Within AM05, Hf₃Si (hafnium silicide) (Pm3̄m, No. 221) is found to have a ⟨vF⟩ of 3.646 10⁵ m/s.
ordered Cd₀.₅Zn₀.₅Al₁.₅In₀.₅O₄ (Cm, No. 8) was studied in HSE, where its ΔEf equals -2.2 eV atom⁻¹.
Within HSE, ordered CrTe₁.₅Se₀.₅ (P2₁, No. 4) is found to have a calculated bandgap energy of 0.0 eV.
W3Rh2Pt (P4/mmm) was studied in HSE, where its elastic stiffness constant C33 equals 566.8 GPa, its elastic stiffness constant C44 equals 213.1 GPa, its ν_VRH equals 0.265, its polycrystalline longitudinal elastic wave velocity vl equals 5.664 km/s, its isotropic aggregate VS equals 3.202 km/s and its θD from elastic constants equals 433.0 K.